When Cu2Ni3La (space group P6/mmm) is calculated with HSE (remark: doubtful: the average over energy may be far from the value at the Fermi level itself, and can even change the other way), the DOS near EF (about ±0.4 eV) is 0.350 states/eV per atom.

When Cd2NaRbP2 (space group P4mm) is calculated with MS1, the cell volume per atom is 26.4 Å^3/atom.

We ran HSE on AgZrHf2N (space group P4/mmm) and found that its theoretical E_gap is 0.00 eV.

We ran vdW-DF3-opt1 on Pd2Zr3Hf (space group P4mm) and found that its DOS near EF (about ±0.2 eV) is 0.678 states/eV per atom.

When Sn4SSe2Te (space group Cmmm) is calculated with GGA-PBEsol, the GH is 29.55 GPa, the E_VRH is 75.05 GPa, the Voigt-Reuss-Hill Poisson ratio ν_VRH is 0.270, the isotropic aggregate VP is 3.902 km/s, the polycrystalline transverse sound velocity is 2.191 km/s and the Debye temperature (elastic) is 242.8 K.

When scandium orthoarsenate (space group I41/a) is calculated with r²SCAN, the frequency of the lowest Γ-point optical mode (negative values denote imaginary frequencies) is 184.4 cm^-1.

We ran r²SCAN on Al5GaAs6 (space group C222) and found that its theoretical direct band gap is 1.816 eV.

We ran r²SCAN on PbSnGe2Si8 (space group P1) ((010) in-plane biaxial strain of +2.4%) and found that its cell parameter a is 7.111 Å, its lattice parameter b is 6.936 Å, its lattice parameter c is 7.140 Å, its mass density is 4.056 g cm⁻³, its avg. NN distance rNN is 2.427 Å and its shortest center-to-vertex distance in the Ge coordination polyhedron is 2.425 Å.

When AuTi2C (space group R-3m) is calculated with HSE, the DOS near EF (about ±0.2 eV) is 0.560 states/eV per atom and the average Fermi velocity is 3.573 10⁵ m/s.

When V2Zr2CN3 (space group Cmmm) is calculated with GGA-PBEsol, the cell volume per atom is 10.5 Å^3/atom.

When HgNiYSi2 (space group I-4m2) is calculated with SOGGA, the frequency of the lowest Γ-point optical mode (negative values denote imaginary frequencies) is 88.73 cm^-1.

We ran WC on Cu3LaB (space group Pm-3m) and found that its DOS near EF (about ±0.2 eV) is 0.561 states/eV per atom.

We ran HSE on Ag4SiGeSeS5 (space group Cm) and found that its theoretical E_gap is 1.07 eV.

When BiCa3BrCl2 (space group P4/mmm) is calculated with rVV10 (remark: without LO-TO splitting), the highest-frequency Γ mode without LO–TO splitting is 256 cm^-1.

When BiAgO2 (space group C2/m) is calculated with HSE, the theoretical E_gap is 2.50 eV.

We ran B3LYP on InBaO6I (space group P312) and found that its bulk modulus B is 80 GPa.